Calculated properties

formula & symmetry & method & remark & formation energy referenced to the Pm$\bar{3}$m phases of Ni$_{3}$Ge and Ni$_{3}$Pb [meV atom⁻¹] \\
\hline
Ni$_{9}$PbGe$_{2}$ & P$\bar{3}$m1, no. 164 & optPBE-vdW & doubtful: it includes the strain energy of another functional's geometry & 32.10 \\